First-principles data

At the PET-MAD-S 1.6 (machine-learned potential) level, Rh₂AlGa in P3̄m1, trigonal ((3,3) superlattice) shows a formation energy of -0.96 eV per atom.